First-principles data

Q: What does r2SCAN give for the (010) surface of VS [P63/mmc]?
A: The surface formation energy is 1.2 J m⁻².

Q: What does r2SCAN give for the (10-11) LiIrPd3Zn3 surface [#166]?
A: The surface formation energy is 1.6 J m⁻².

Task: estimate the r2SCAN result for the (210) VW surface [#221].
Answer: surface formation energy 3.4 J m⁻²

Q: What does r2SCAN give for the (211) La2TiVO6 surface [#14]?
A: The surface formation energy is 1.3 J m⁻².

Task: estimate the r2SCAN result for the (100) Sc2NiSi6 surface [#65] (NSP calculation).
Answer: surface formation energy 1.4 J m⁻²

Q: What does r2SCAN give for the (110) surface of Mg26AlSbSe26 [F-43m]?
A: The surface formation energy is 0.5 J m⁻².

Task: estimate the r2SCAN result for the (10-11) Fe3SnGe surface [#166].
Answer: surface formation energy 1.2 J m⁻²

Q: What does r2SCAN give for the (010) surface of HfV2O7 [C2/c]?
A: The surface formation energy is 0.4 J m⁻².

Q: What does r2SCAN+rVV10 give for the (11-20) NaRhSeS surface [#160]?
A: The surface formation energy is 1.1 J m⁻².

Task: estimate the r2SCAN result for the (001) surface of BaYPd4Ge2Si2 [P4/mmm].
Answer: surface formation energy 0.8 J m⁻²

Task: estimate the r2SCAN result for the (10-10) hexagonal BaTcO3 surface.
Answer: surface formation energy 1.4 J m⁻²

Task: estimate the r2SCAN result for the (210) Ti5Os8Ge3 surface [#221] (remark: may be polar).
Answer: surface formation energy 3.0 J m⁻²